Computed values

DFT-r2SCAN run on tetragonal Ni6SnTeSe (space group I4mm) finished: volume = 14 Å³/atom
r2SCAN+U run on orthorhombic Rb2NiPdF6 (space group Pmma) finished: volume = 15 Å³/atom
DFT-r2SCAN run on tetragonal NaBiV2O6 (space group I4mm) finished: calculated band gap = 1.1 eV
r2SCAN+rVV10 run on RbSrCl3 (space group I4/mcm) finished: density = 2.80 g/cm³, energy above competing phases = 50 meV/atom, cohesive energy = 3.98 eV/atom
DFT-HSE06 run on CsYMgTe2Se (space group Cmcm) finished: calculated least direct gap = 2.59 eV
DFT-r2SCAN run on Gd2Co7-type Y2Ni7 finished: volume = 14 Å³/atom
DFT-r2SCAN run on monoclinic Ac3NS3 (space group C2/m) finished: net magnetic moment = 0.0 μB/atom
DFT-PBE run on orthorhombic Te (space group Cmmm) finished: density = 6.47 g/cm³, cohesive energy = 2.37 eV/atom, states at Fermi level = 0.59 per eV per atom; vs measured: Te (P3121): cohesive energy = 47.6 kcal/mol; Te (rhombic): density = 6.24 g/cm³ (293 K)